DFT results

Calculations on the Σ59 (553)[1-10] symmetric tilt grain boundary in fluorite CoSi2 with RPBE (remark: not checked against measurements; may include another fault beside the boundary; a lower structure may exist; may depend on the cell's size) yield a grain boundary energy of 1.022 J/m².
With GGA-PBEsol, we obtain for the (213)-twinned interface between two C11b WSi2 crystals (remark: not checked against measurements) a grain boundary energy of 1.009 J/m².
With RPBE, we obtain for the Σ27 (115)[1-10] symmetric tilt grain boundary in rock-salt TaC (remark: not checked against measurements) a grain boundary energy of 1.850 J/m².
Calculations on the (41-54) TB in h.c.p. Ru with GGA-PBEsol (remark: the same calculation in r2SCAN missed its lab check) yield a grain boundary energy of 2.309 J/m².
With r²SCAN, we obtain for the Σ39 (752)[-111] symmetric tilt grain boundary in bcc W (remark: this method missed its lab check) a grain boundary energy of 2.730 J/m² and an excess volume per area of 0.32 Å.
With RPBE, we obtain for the Σ55 (756)[11-2] symmetric tilt grain boundary in bcc Ta (remark: the same calculation in r2SCAN missed its lab check) a grain boundary energy of 1.360 J/m².
With GGA-PBEsol, we obtain for the asymmetric 107° grain boundary (3 1 -7)/(-1 -5 7) in C54 TiSi2 (with a the shortest axis and c the longest) (remark: not checked against measurements) a grain boundary energy of 1.44 J/m².
With GGA-PBEsol, we obtain for the Sigma 17 (334)[1-10] symmetric tilt CSL boundary in molybdenum (BCC) (remark: the same calculation in r2SCAN missed its lab check) a grain boundary energy of 1.948 J/m².